Computed values

Formula & Space group & System & Method & Remark & Result \\
\hline
CsBrF$_{2}$ & P6$_{3}$/mmc & with the lattice vectors of CsIF$_{2}$ & r2SCAN & - & elastic stiffness constant C$_{11}$ 15.42 GPa; elastic stiffness constant C$_{12}$ 8.62 GPa; elastic stiffness constant C$_{13}$ 7.86 GPa; elastic stiffness constant C$_{33}$ 14.27 GPa; elastic stiffness constant C$_{44}$ -0.21 GPa \\
YAg$_{3}$Sb$_{2}$ & P$\bar{3}$m1 & - & SevenNet-0 (machine-learned potential) & - & elastic stiffness constant C$_{11}$ 102.6 GPa; elastic stiffness constant C$_{12}$ 62.64 GPa; elastic stiffness constant C$_{13}$ 53.91 GPa; elastic stiffness constant C$_{33}$ 80.01 GPa; elastic stiffness constant C$_{44}$ 11.13 GPa \\
Ru2CoSi & F-43m & - & PBEsol & doubtful: the cell is unstable against strain in DFT & elastic stiffness constant C$_{11}$ 186.0 GPa; elastic stiffness constant C$_{12}$ 296.7 GPa; elastic stiffness constant C$_{44}$ 52.56 GPa \\
Hf$_{3}$Rh & Pm$\bar{3}$n & - & BLYP & doubtful: the cell is unstable against strain in DFT & elastic stiffness constant C$_{11}$ 170.4 GPa; elastic stiffness constant C$_{12}$ 109.3 GPa; elastic stiffness constant C$_{44}$ -74.71 GPa \\
HfAuCuIn & F$\bar{4}$3m & with the lattice vectors of HfPdCuIn & SevenNet-0 (machine-learned potential) & - & elastic stiffness constant C$_{11}$ 168.3 GPa; elastic stiffness constant C$_{12}$ 181.7 GPa; elastic stiffness constant C$_{44}$ 22.01 GPa \\
MnCoN$_{2}$ & I$\bar{4}$2d & - & PET-OMat-S (machine-learned potential) & - & elastic stiffness constant C$_{11}$ 286.5 GPa; elastic stiffness constant C$_{12}$ 222.4 GPa; elastic stiffness constant C$_{13}$ 222.4 GPa; elastic stiffness constant C$_{33}$ 291.0 GPa; elastic stiffness constant C$_{44}$ -6.86 GPa \\
ordered Al$_{0.5}$In$_{2.5}$Zr$_{2}$ & P4/mmm & - & PET-OMAD-S (machine-learned potential) & doubtful: the cell is unstable against strain in DFT & elastic stiffness constant C$_{11}$ 122.6 GPa; elastic stiffness constant C$_{12}$ 49.47 GPa; elastic stiffness constant C$_{13}$ 60.60 GPa; elastic stiffness constant C$_{33}$ 150.7 GPa; elastic stiffness constant C$_{44}$ -62.87 GPa \\
MgIrLi$_{2}$ & I4/mmm & - & PBEsol & - & elastic stiffness constant C$_{11}$ 80.52 GPa; elastic stiffness constant C$_{12}$ 98.07 GPa; elastic stiffness constant C$_{13}$ 51.33 GPa; elastic stiffness constant C$_{33}$ 64.19 GPa; elastic stiffness constant C$_{44}$ 38.27 GPa \\
CdZn5Ga4 & R-3m & - & SevenNet-l3i5 (machine-learned potential) & - & elastic stiffness constant C$_{11}$ 45.92 GPa; elastic stiffness constant C$_{12}$ 53.15 GPa; elastic stiffness constant C$_{13}$ 52.45 GPa; elastic stiffness constant C$_{33}$ 76.59 GPa; elastic stiffness constant C$_{44}$ 3.83 GPa \\
LaPtPdIn$_{2}$ & P4/nmm & - & PET-OMat-S (machine-learned potential) & - & elastic stiffness constant C$_{11}$ 86.64 GPa; elastic stiffness constant C$_{12}$ 86.62 GPa; elastic stiffness constant C$_{13}$ 80.34 GPa; elastic stiffness constant C$_{33}$ 100.1 GPa; elastic stiffness constant C$_{44}$ 16.01 GPa \\
Mg2In6N & Fm-3m & - & PET-MAD-S 1.6 (machine-learned potential) & - & elastic stiffness constant C$_{11}$ 27.77 GPa; elastic stiffness constant C$_{12}$ 49.43 GPa; elastic stiffness constant C$_{44}$ -3.44 GPa \\
hafnium metal & Im$\bar{3}$m & - & r2SCAN & doubtful: the cell is unstable against strain in DFT & elastic stiffness constant C$_{11}$ 63.06 GPa; elastic stiffness constant C$_{12}$ 120.5 GPa; elastic stiffness constant C$_{44}$ 55.89 GPa \\
HfPd$_{2}$NiGe$_{2}$ & P$\bar{4}$m2 & - & PET-OMat-S (machine-learned potential) & - & elastic stiffness constant C$_{11}$ 133.6 GPa; elastic stiffness constant C$_{12}$ 141.3 GPa; elastic stiffness constant C$_{13}$ 86.87 GPa; elastic stiffness constant C$_{33}$ 205.5 GPa; elastic stiffness constant C$_{44}$ -25.96 GPa \\
Ti$_{2}$Co$_{4}$Al$_{3}$ & P$\bar{3}$m1 & - & EAM (force field) & - & elastic stiffness constant C$_{11}$ 157.6 GPa; elastic stiffness constant C$_{12}$ 86.99 GPa; elastic stiffness constant C$_{13}$ 60.44 GPa; elastic stiffness constant C$_{33}$ 169.5 GPa; elastic stiffness constant C$_{44}$ 10.31 GPa \\
PdTaF6 & Fm-3m & - & PET-MAD-S 1.6 (machine-learned potential) & - & elastic stiffness constant C$_{11}$ 13.41 GPa; elastic stiffness constant C$_{12}$ 32.66 GPa; elastic stiffness constant C$_{44}$ -2.92 GPa \\
MgSn3C4N8 & R-3m & on the lattice of MgZn3C4N8 & HSE06 & - & elastic stiffness constant C$_{11}$ 137.1 GPa; elastic stiffness constant C$_{12}$ 163.4 GPa; elastic stiffness constant C$_{13}$ 233.1 GPa; elastic stiffness constant C$_{33}$ 456.6 GPa; elastic stiffness constant C$_{44}$ -23.47 GPa \\
Pt7Ag & Fm-3m & - & GFN1-xTB (tight binding) & - & elastic stiffness constant C$_{11}$ 193.7 GPa; elastic stiffness constant C$_{12}$ 182.8 GPa; elastic stiffness constant C$_{44}$ -3.95 GPa \\
CrIr$_{2}$Sn & Fm$\bar{3}$m & - & MACE-MPA-0 (machine-learned potential) & doubtful: the cell is unstable against strain in DFT & elastic stiffness constant C$_{11}$ 96.11 GPa; elastic stiffness constant C$_{12}$ 213.7 GPa; elastic stiffness constant C$_{44}$ 94.62 GPa \\
Cu$_{3}$SO$_{4}$F & P$\bar{4}$3m & - & SevenNet-l3i5 (machine-learned potential) & - & elastic stiffness constant C$_{11}$ 80.01 GPa; elastic stiffness constant C$_{12}$ 83.00 GPa; elastic stiffness constant C$_{44}$ -53.80 GPa \\
PbZn$_{4}$SSe$_{4}$ & I$\bar{4}$m2 & - & PET-OMat-S (machine-learned potential) & - & elastic stiffness constant C$_{11}$ 80.78 GPa; elastic stiffness constant C$_{12}$ 22.86 GPa; elastic stiffness constant C$_{13}$ 42.87 GPa; elastic stiffness constant C$_{33}$ 78.51 GPa; elastic stiffness constant C$_{44}$ -335.2 GPa \\
Pu$_{4}$LuCo$_{3}$ & I4/mcm & - & SevenNet-0 (machine-learned potential) & doubtful: it relaxed to a cell whose proportions differ from the given one's by over 8% & elastic stiffness constant C$_{11}$ 168.4 GPa; elastic stiffness constant C$_{12}$ 74.70 GPa; elastic stiffness constant C$_{13}$ 64.97 GPa; elastic stiffness constant C$_{33}$ 138.4 GPa; elastic stiffness constant C$_{44}$ -34.57 GPa \\
ordered Hf$_{0.75}$Ti$_{0.25}$O$_{2}$ & I$\bar{4}$2m & - & HISS+SOC & doubtful: the cell is unstable against strain in DFT & elastic stiffness constant C$_{11}$ 427.8 GPa; elastic stiffness constant C$_{12}$ 214.5 GPa; elastic stiffness constant C$_{13}$ 104.1 GPa; elastic stiffness constant C$_{33}$ 359.4 GPa; elastic stiffness constant C$_{44}$ 14.67 GPa \\
zincblende lead monotelluride & - & - & MACE-MPA-0 (machine-learned potential) & doubtful: the cell is unstable against strain in DFT & elastic stiffness constant C$_{11}$ 23.32 GPa; elastic stiffness constant C$_{12}$ 22.71 GPa; elastic stiffness constant C$_{44}$ -3.06 GPa \\
La$_{2}$Au$_{6}$Tl & P$\bar{3}$m1 & with the lattice vectors of La$_{2}$Au$_{6}$Al & PET-MAD-S 1.6 (machine-learned potential) & - & elastic stiffness constant C$_{11}$ 120.2 GPa; elastic stiffness constant C$_{12}$ 105.7 GPa; elastic stiffness constant C$_{13}$ 112.5 GPa; elastic stiffness constant C$_{33}$ 147.8 GPa; elastic stiffness constant C$_{44}$ 26.77 GPa \\
PdIn$_{2}$F$_{5}$ & P4/mmm & - & SevenNet-l3i5 (machine-learned potential) & - & elastic stiffness constant C$_{11}$ 45.00 GPa; elastic stiffness constant C$_{12}$ 9.36 GPa; elastic stiffness constant C$_{13}$ 14.02 GPa; elastic stiffness constant C$_{33}$ 118.1 GPa; elastic stiffness constant C$_{44}$ -54.31 GPa \\
ErHf$_{2}$Ga$_{4}$ & I4/mmm & - & MACE-MPA-0 (machine-learned potential) & - & elastic stiffness constant C$_{11}$ 172.1 GPa; elastic stiffness constant C$_{12}$ 72.32 GPa; elastic stiffness constant C$_{13}$ 57.10 GPa; elastic stiffness constant C$_{33}$ 123.5 GPa; elastic stiffness constant C$_{44}$ -344.6 GPa \\
Cu$_{6}$Pb & R$\bar{3}$m & - & GFN1-xTB (tight binding) & doubtful: it relaxed to a cell whose proportions differ from the given one's by over 8% & elastic stiffness constant C$_{11}$ 93.50 GPa; elastic stiffness constant C$_{12}$ 58.93 GPa; elastic stiffness constant C$_{13}$ 51.80 GPa; elastic stiffness constant C$_{33}$ 69.22 GPa; elastic stiffness constant C$_{44}$ 9.20 GPa \\
LaPd$_{2}$Sb & Fm$\bar{3}$m & - & MACE-MPA-0 (machine-learned potential) & - & elastic stiffness constant C$_{11}$ 105.2 GPa; elastic stiffness constant C$_{12}$ 77.48 GPa; elastic stiffness constant C$_{44}$ -121.2 GPa \\
LuPt$_{2}$Al & Fm$\bar{3}$m & - & PET-OMAD-S (machine-learned potential) & doubtful: the cell is unstable against strain in DFT & elastic stiffness constant C$_{11}$ 152.4 GPa; elastic stiffness constant C$_{12}$ 149.5 GPa; elastic stiffness constant C$_{44}$ -42.11 GPa \\
CaAlSbS & R3m & - & PET-OMat-S (machine-learned potential) & - & elastic stiffness constant C$_{11}$ 72.01 GPa; elastic stiffness constant C$_{12}$ 34.38 GPa; elastic stiffness constant C$_{13}$ 25.04 GPa; elastic stiffness constant C$_{33}$ 67.70 GPa; elastic stiffness constant C$_{44}$ -0.43 GPa \\
NiAu$_{6}$ & R$\bar{3}$m & - & PET-OMat-S (machine-learned potential) & - & elastic stiffness constant C$_{11}$ 190.4 GPa; elastic stiffness constant C$_{12}$ 129.5 GPa; elastic stiffness constant C$_{13}$ 107.9 GPa; elastic stiffness constant C$_{33}$ 206.5 GPa; elastic stiffness constant C$_{44}$ 8.71 GPa \\
copper(II) hexafluorotitanate & P$\bar{3}$1c & - & SevenNet-l3i5 (machine-learned potential) & - & elastic stiffness constant C$_{11}$ 60.89 GPa; elastic stiffness constant C$_{12}$ 17.59 GPa; elastic stiffness constant C$_{13}$ 25.32 GPa; elastic stiffness constant C$_{33}$ 98.07 GPa; elastic stiffness constant C$_{44}$ -30.66 GPa \\